Q: What does DFT (LDA) give for a (001)-oriented surface of AgNO$_{3}$ (lunar caustic) (P2$_{1}$2$_{1}$2) (15.3-Å-thick slab)?
A: The EA is 4.7 eV.